{"compound": "As2OSe2", "space_group": "C2/m", "method": "HSE06+D3", "mean shortest distance from Se to any other atom [Å]": 2.399}
{"compound": "Ag2Se2S", "space_group": "C2/m, No. 12", "method": "r2SCAN", "mean shortest distance from Se to any other atom [Å]": 2.303}
{"compound": "EuSeS", "space_group": "Cm, No. 8", "method": "PBEsol", "mean shortest distance from Se to any other atom [Å]": 2.531, "mean shortest distance from S to any other atom [Å]": 2.494}
{"compound": "Na2CdSiSeS3", "space_group": "Cm, No. 8", "method": "HSE06", "mean shortest distance from Se to any other atom [Å]": 2.298, "mean shortest distance from S to any other atom [Å]": 2.133}
{"compound": "Sn2SiSe3S", "space_group": "Cm, No. 8", "method": "HSE06", "mean shortest distance from Se to any other atom [Å]": 2.272, "mean shortest distance from S to any other atom [Å]": 2.148}
{"compound": "Cs4CrSe2S2", "space_group": "C2, No. 5", "method": "HSE06", "mean shortest distance from Se to any other atom [Å]": 2.356, "mean shortest distance from S to any other atom [Å]": 2.186}
{"compound": "SrCuInSeS2", "space_group": "Cmc21", "method": "r2SCAN", "mean shortest distance from Se to any other atom [Å]": 2.529}
{"compound": "Ba2SiSe3S", "space_group": "P2_1, No. 4", "method": "HSE06", "mean shortest distance from Se to any other atom [Å]": 2.269, "mean shortest distance from S to any other atom [Å]": 2.104}
{"compound": "Tl4C2Se5S", "space_group": "P1, No. 1", "method": "r2SCAN", "mean shortest distance from Se to any other atom [Å]": 1.870}